BiCs5O (Immm); r²SCAN+rVV10; NN Cs–O separation 2.72 Å; NN Cs–Bi separation 4.05 Å
Ir3Zn2Ga2 (R-3m); r²SCAN; optical reflectivity R at 450 nm 54 %; optical reflectivity R at 550 nm 64 %; optical reflectivity R at 633 nm 63 %; optical reflectivity R at 650 nm 64 %
Sn3GaRh4La2 (P-4m2); r²SCAN (remark: metallic, and in good metals electrons carry most of the heat); Pugh ratio (K/G) 4.41; P-wave velocity V_P 4.23 km/s; transverse sound velocity 1.77 km/s; mean sound velocity v_m 2.00 km/s; Debye temperature (Θ_D) 215 K; κ_ph,min 0.56 W/m·K
Pt3PdLa2P4 (P-4m2); r²SCAN; Bader partial charge averaged over La sites 1.67 e; Bader partial charge averaged over Pd sites -0.25 e; Bader partial charge averaged over Pt sites -0.65 e; Bader partial charge averaged over P sites -0.28 e